DFT results

SCAN gives PdCu2Ga (P4/mmm) a volume of 12.9 Å³/atom.
PBEsol gives BCoFe (Ima2) an electronic DOS in a window of about ±0.4 eV centered on the Fermi energy of 0.825 states/eV per atom, a spin polarization P close to the Fermi level of -32.29 %, a Hill shear modulus of 137.3 GPa, a Young's modulus (Voigt–Reuss–Hill average) of 353.6 GPa, a highest zone-center phonon frequency of the computed cell of 561.8 cm^-1 and a max. atomic spin moment ms of 1.953 μB.
HSE06 gives Al2AuNb (P4/mmm) (biaxial ε∥ = +1%, (100) plane) a volume of 16.2 Å³/atom.
PBEsol predicts that Pd4Ru2Sc3Zr3 (I4/mmm) (biaxial ε∥ = -0.8%, (110) plane) has an electronic DOS in a window of about ±0.4 eV centered on the Fermi energy of 0.683 states/eV per atom, an E_strained − E_unstrained of 1.652 meV per atom and a mean biaxial stress (tension positive) of -1.992 GPa.
HSE06 predicts that In6GaP4As3 (R3m) has a calculated E_gap of 0.80 eV.
HSE12 gives ordered Mg0.5Zn0.5S0.5Se0.5 (Pmm2) (biaxial ε∥ = +1%, (001) plane) a calculated E_gap of 3.50 eV.
MACE-MPA-0 (machine-learned potential) gives ordered SrRu2GeAs0.5P0.5 (Amm2) (biaxial ε∥ = -2%, (100) plane) a volume of 18.8 Å³/atom.
PBEsol predicts that ordered Hf0.25Zr0.5Ti0.25O2 (I-42m) (biaxial ε∥ = +1%, (001) plane) has an E_strained − E_unstrained of 3.397 meV per atom and a mean biaxial stress (tension positive) of 4.942 GPa.
PET-OMAD-S (machine-learned potential) predicts that Au3C6KNa2 (C2/m) has a bulk modulus K of 45 GPa.
PBEsol predicts that TiZnZr (P4/nmm) has an elastic tensor component C33 of 140.6 GPa, an elastic tensor component C44 of 68.27 GPa, a Drude plasma energy ħω_p averaged over directions of 3.761 eV, a bare in-plane plasma frequency ωp,ab of 4.231 eV, a ħω_p,c of 2.575 eV and a bulk resistivity × MFP, directional mean of 10.78 10⁻¹⁶ Ω m².
PBEsol gives Mg2PtZn (P63/mmc) an elastic tensor component C33 of 138.9 GPa, an elastic tensor component C44 of 24.46 GPa, a VRH Poisson's ratio of 0.344, a longitudinal wave speed cL in a polycrystal of 4.268 km/s, a polycrystalline transverse sound velocity of 2.083 km/s and a ΘD (elastic) of 268.5 K.
WC predicts that barium metatantalate (BaTa2O6) (P-31m) has a hole eff. mass (directional harmonic avg.) of 1.105 m₀.
PBEsol+SOC gives CeCoGe2Ir (I-4m2) a magnetic moment per atom of 0.05 μB/atom.
LDA gives ordered AgAlS0.5Se1.5 (C2) (+1.2% axial strain in the [100] direction) a volume of 22.6 Å³/atom.
PET-MAD-S 1.6+D3(BJ) (machine-learned potential) gives ordered Ba0.5Sr0.5AgAs (P-3m1) a volume of 25.6 Å³/atom.
HSE06 gives H6PtZn (R-3) a volume of 8.6 Å³/atom.